Calculated properties

scalar-relativistic ωB97M-V run on two-atom system of uncharged N and Ir in free space, lowest electronic state found, relative to the separate atoms (remark: not checked against measurements; lacks spin-orbit coupling, which matters here) finished: energy relative to the separated atoms at R = 1.4 Å = -3.375 eV, energy relative to the separated atoms at R = 1.5 Å = -4.800 eV
scalar-relativistic r²SCAN run on two-atom system of uncharged Zn and Kr in free space, lowest electronic state found, relative to the separate atoms (remark: not checked against measurements) finished: energy relative to the separated atoms at R = 3.25 Å = 0.080 eV, energy relative to the separated atoms at R = 3.5 Å = 0.032 eV
scalar-relativistic PBE0 run on two-atom system of uncharged Cr and Kr in free space, lowest electronic state found, relative to the separate atoms (remark: not checked against measurements) finished: energy relative to the separated atoms at R = 2 Å = 2.704 eV, energy relative to the separated atoms at R = 2.2 Å = 1.306 eV, energy relative to the separated atoms at R = 2.4 Å = 0.664 eV, energy relative to the separated atoms at R = 2.6 Å = 0.357 eV, energy relative to the separated atoms at R = 2.8 Å = 0.202 eV, energy relative to the separated atoms at R = 3 Å = 0.117 eV
scalar-relativistic MP2 run on two-atom system of uncharged Cr and I in free space, lowest electronic state found, relative to the separate atoms (remark: not checked against measurements) finished: energy relative to the separated atoms at R = 1 Å = 173.9 eV, energy relative to the separated atoms at R = 1.1 Å = 113.1 eV, energy relative to the separated atoms at R = 1.2 Å = 75.18 eV, energy relative to the separated atoms at R = 1.3 Å = 49.44 eV, energy relative to the separated atoms at R = 1.4 Å = 32.63 eV, energy relative to the separated atoms at R = 1.5 Å = 21.20 eV
scalar-relativistic MP2 run on two-atom system of uncharged K and Br in free space, lowest electronic state found, relative to the separate atoms (remark: not checked against measurements) finished: energy relative to the separated atoms at R = 1.5 Å = 20.94 eV, energy relative to the separated atoms at R = 1.6 Å = 14.11 eV, energy relative to the separated atoms at R = 1.8 Å = 5.425 eV, energy relative to the separated atoms at R = 2 Å = 0.548 eV, energy relative to the separated atoms at R = 2.2 Å = -2.047 eV, energy relative to the separated atoms at R = 2.4 Å = -3.320 eV
scalar-relativistic ωB97M-V run on an isolated pair of neutral La atoms, lowest electronic state found, relative to the separate atoms (remark: not checked against measurements) finished: energy relative to the separated atoms at R = 0.35 Å = 11121.7 eV, energy relative to the separated atoms at R = 0.4 Å = 7654.4 eV, energy relative to the separated atoms at R = 0.45 Å = 5427.4 eV, energy relative to the separated atoms at R = 0.5 Å = 3829.2 eV, energy relative to the separated atoms at R = 0.6 Å = 2087.4 eV, energy relative to the separated atoms at R = 0.7 Å = 1256.4 eV
scalar-relativistic CCSD(T) run on neutral Ni atom interacting with a second neutral Ni atom in vacuum, lowest electronic state found, relative to the separate atoms (remark: not checked against measurements; less sure, as one determinant describes the pair poorly) finished: energy relative to the separated atoms at R = 1.6 Å = 1.792 eV
scalar-relativistic LDA run on two-atom system of uncharged Ru and Tl in free space, lowest electronic state found, relative to the separate atoms (remark: not checked against measurements) finished: energy relative to the separated atoms at R = 0.9 Å = 453.5 eV, energy relative to the separated atoms at R = 1 Å = 284.0 eV
scalar-relativistic ωB97M-V run on two-atom system of uncharged Li and Kr in free space, lowest electronic state found, relative to the separate atoms (remark: not checked against measurements) finished: energy relative to the separated atoms at R = 0.35 Å = 677.8 eV, energy relative to the separated atoms at R = 0.4 Å = 501.2 eV, energy relative to the separated atoms at R = 0.45 Å = 373.7 eV, energy relative to the separated atoms at R = 0.5 Å = 281.0 eV, energy relative to the separated atoms at R = 0.6 Å = 165.4 eV, energy relative to the separated atoms at R = 0.7 Å = 104.1 eV
scalar-relativistic r²SCAN run on an isolated pair of neutral V and Xe atoms, lowest electronic state found, relative to the separate atoms (remark: not checked against measurements) finished: energy relative to the separated atoms at R = 0.7 Å = 648.1 eV, energy relative to the separated atoms at R = 0.8 Å = 411.0 eV, energy relative to the separated atoms at R = 0.9 Å = 272.2 eV
scalar-relativistic r²SCAN run on two-atom system of uncharged Se and Br in free space, lowest electronic state found, relative to the separate atoms (remark: not checked against measurements) finished: energy relative to the separated atoms at R = 2.2 Å = -2.575 eV
scalar-relativistic MP2 run on two-atom system of uncharged H and Y in free space, lowest electronic state found, relative to the separate atoms (remark: not checked against measurements) finished: energy relative to the separated atoms at R = 0.25 Å = 516.2 eV, energy relative to the separated atoms at R = 0.3 Å = 355.8 eV, energy relative to the separated atoms at R = 0.35 Å = 257.9 eV, energy relative to the separated atoms at R = 0.4 Å = 192.3 eV, energy relative to the separated atoms at R = 0.45 Å = 145.2 eV, energy relative to the separated atoms at R = 0.5 Å = 110.5 eV
scalar-relativistic r²SCAN run on two-atom system of uncharged Ne and Cl in free space, lowest electronic state found, relative to the separate atoms (remark: not checked against measurements) finished: energy relative to the separated atoms at R = 0.9 Å = 56.87 eV, energy relative to the separated atoms at R = 1 Å = 36.80 eV, energy relative to the separated atoms at R = 1.1 Å = 24.90 eV, energy relative to the separated atoms at R = 1.2 Å = 17.48 eV, energy relative to the separated atoms at R = 1.3 Å = 12.49 eV, energy relative to the separated atoms at R = 1.4 Å = 8.878 eV
scalar-relativistic PBE0 run on an isolated pair of neutral C and Cs atoms, lowest electronic state found, relative to the separate atoms (remark: not checked against measurements) finished: energy relative to the separated atoms at R = 0.15 Å = 10716.8 eV, energy relative to the separated atoms at R = 0.2 Å = 6189.3 eV, energy relative to the separated atoms at R = 0.25 Å = 3831.4 eV, energy relative to the separated atoms at R = 0.3 Å = 2526.0 eV, energy relative to the separated atoms at R = 0.35 Å = 1761.6 eV, energy relative to the separated atoms at R = 0.4 Å = 1277.8 eV
scalar-relativistic Hartree-Fock run on two-atom system of uncharged Li and Ne in free space, lowest electronic state found, relative to the separate atoms (remark: not checked against measurements) finished: energy relative to the separated atoms at R = 0.05 Å = 6308.5 eV, energy relative to the separated atoms at R = 0.07 Å = 4060.6 eV, energy relative to the separated atoms at R = 0.1 Å = 2458.9 eV, energy relative to the separated atoms at R = 0.125 Å = 1747.1 eV, energy relative to the separated atoms at R = 0.15 Å = 1291.5 eV, energy relative to the separated atoms at R = 0.2 Å = 761.4 eV
scalar-relativistic CCSD(T) run on two-atom system of uncharged C and Mg in free space, lowest electronic state found, relative to the separate atoms (remark: not checked against measurements) finished: energy relative to the separated atoms at R = 0.07 Å = 9409.5 eV, energy relative to the separated atoms at R = 0.1 Å = 5602.9 eV, energy relative to the separated atoms at R = 0.125 Å = 3933.2 eV, energy relative to the separated atoms at R = 0.15 Å = 2896.3 eV, energy relative to the separated atoms at R = 0.2 Å = 1750.4 eV, energy relative to the separated atoms at R = 0.25 Å = 1166.7 eV